Calculated properties

According to B2GP-PLYP-D3(BJ)//ωB97X-D3(BJ), the reaction CF3CF2CH3(g) + e⁻ → CH3CF2(g) + CF3⁺(g) + 2e⁻ (parent molecule: 1,1,1,2,2-pentafluoropropane) (remark: this method's mean absolute error is over its lab check's limit) has a thermochemical threshold at 0 K of 13.03 eV.
According to B2GP-PLYP-D3(BJ)//ωB97X-D3(BJ), the gas-phase dissociative electron attachment e⁻ + TeH(NHMe) → TeH + NHMe⁻ (remark: not checked against measurements) has a thermochemical threshold at 0 K of 1.50 eV.
At the r²SCAN+rVV10//rev-vdW-DF2 level, HF* formation via H* + PtF* → HF* + Pt* on silicon-terminated PtSi(011) (axis convention b < a < c) (remark: this method puts whole depositions too far uphill) shows a reaction energy with each species adsorbed separately of 0.85 eV.
According to r²SCAN+rVV10, the reaction butanal → butanal* (bound by its C and its O) on amorphous MoO3 slab with a surface OH density of 4.1 per nm², modeling the native oxide on molybdenum (1.46 nm² of surface per supercell) (remark: one patch of a glass that a learned potential made) has a newly formed C-O bond length in the product of 1.45 Å and a newly formed O-Mo bond length in the product of 1.90 Å.
At the PBE0-D3(BJ)//ωB97X-D3(BJ) level, the gas-phase ion-pair formation e⁻ + BMe(OH)2 → BMe(OH)⁺ + OH⁻ + e⁻ (remark: not checked against measurements) shows a thermochemical threshold at 0 K of 10.81 eV.
According to hybrid DFT (HSE06), a pair made of P incorporated on the C sublattice and F incorporated on the C sublattice in 4H-silicon carbide (ground-state configuration in each charge state) (remark: not checked against measurements) has a (+2/+1) charge transition level above the VBM at -1.5% hydrostatic volume change of 2.449 eV, a (+2/+1) charge transition level above the VBM at +1.5% hydrostatic volume change of 2.377 eV, a CTL (+2/+1) referenced to the valence band edge, -2% in-plane biaxial strain on (001) of 2.083 eV, a CTL (+2/+1) referenced to the valence band edge, +2% in-plane biaxial strain on (001) of 2.539 eV, a CTL (+2/+1) from the valence band edge at -1% strain, [100] uniaxial loading, most favourable orientation of 2.338 eV and a CTL (+2/+1) from the valence band edge at +1% strain, [100] uniaxial loading, most favourable orientation of 2.433 eV.
According to HSE06-D3(BJ)//r²SCAN+rVV10, the reaction Al* + NH3(g) → Al(NH3)* at the added Al atom (originally bonded to 5 F) on α-AlF3 (01-12) surface with one additional AlF3 unit on it (periodic surface cell, 1.92 nm² in area) (remark: not checked against measurements; a state may be metastable) has a ligand uptake energy (negative = exothermic) of -1.09 eV.
At the binary-encounter-Bethe (BEB) theory on Hartree-Fock orbitals with an ωB97M-V threshold level, gaseous TaCl4(OH) (name: tetrachloro(hydroxo)tantalum) (remark: not checked against measurements; Hartree-Fock's electronic state may differ from DFT's) shows a total ionisation cross section σ_ion for 12 eV electrons of 0.0797 Å², a total ionisation cross section σ_ion for 15 eV electrons of 1.35 Å², a total ionisation cross section σ_ion for 20 eV electrons of 5.38 Å², a total ionisation cross section σ_ion for 30 eV electrons of 11.0 Å², a total ionisation cross section σ_ion for 50 eV electrons of 15.7 Å² and a total ionisation cross section σ_ion for 70 eV electrons of 16.8 Å².
At the r²SCAN+rVV10 level, one Ne atom in amorphous Al2O3 (at one cell's lowest site, centred 2.51 Å from the nearest atom of the undisturbed glass, closest contact Ne to O 2.60 Å) (remark: not checked against measurements; a learned potential made the glass) shows a binding energy of the dissolved species in the host (free gas as zero, negative if bound) of 0.14 eV and a ZPE correction to E_sol of 0.03 eV.
At the r²SCAN+rVV10 on r²SCAN geometries level, an extra La atom in amorphous Si2N2O (charge +1, Fermi level at mid-gap, mean over cells' lowest sites) (remark: not checked against measurements; a learned potential made the glass; the guest binds to a flaw of the glass in some cells; the glass settled further in some cells) shows a formation energy in the La-rich limit (bulk La reference) of -3.08 eV and an E_sol (ref. free La atom) of -7.30 eV.
According to hybrid DFT (HSE06), an O vacancy with added 2 H near the interface of amorphous HfO2 on amorphous InGa3Zn2O8 (1.4 Å into the amorphous InGa3Zn2O8 from interface 1) (remark: one site in one model; shallow levels aren't counted; the passivant doesn't stay bonded at the defect; includes a wider rearrangement of the stack) has a q for E_VBM ≤ EF ≤ E_CBM in a-InGa3Zn2O8 of 4 e.
According to PBE0-D3(BJ) on r²SCAN+rVV10 geometries, one Cl2 molecule in reduced-density amorphous SiO2 (diffusion bottleneck of a single cell, in an Si9O9 ring, centered 2.82 Å from the closest atom of the guest-free glass, closest contact d(Cl–O) = 2.96 Å) (remark: not checked against measurements; the glass is a bond-switching model) has an Ea for permeation (highest transition state on the easiest route through the glass vs. the free gas) of -0.04 eV and a diffusion barrier (highest point on the lowest-barrier path through the glass, relative to the lowest-energy site) of 0.45 eV.